DFT results

Task: estimate the r2SCAN+rVV10 result for Tl3ErBr6 in C2, No. 5.
Answer: ΔEf -1.40 eV per atom

Task: estimate the r2SCAN+rVV10 result for NiFe2S6 in Pnnm, No. 58.
Answer: ΔEf -0.50 eV per atom